First-principles data

compound, space group, system, functional, remark, result
(110) tetragonal Cu4RuY5 surface, No. 123, 7.2-Å-thick slab, MACE-MPA-0 (machine-learned potential), -, γ_surf 1.0 J/m^2
monoclinic Ag5Pd4, No. 12, "In dopant on a Pd site (next to 8 Ag and 4 Pd), 1/16 substitution", r2SCAN+SOC, doubtful: it includes the strain energy of another functional's geometry, energy of substitution -0.9 eV
tetragonal ordered Mg0.5Zn0.5Pd, No. 139, "neutral Mg-on-Zn antisite, 32-atom host supercell", r2SCAN+SOC, -, DOS within ~0.4 eV of EF 0.255 states/eV per atom
delafossite CoPtO2, -, "Ni dopant on a Co site, 25% Ni substitution", PBEsol+SOC, doubtful, DOS within ~0.4 eV of EF 0.377 states/eV per atom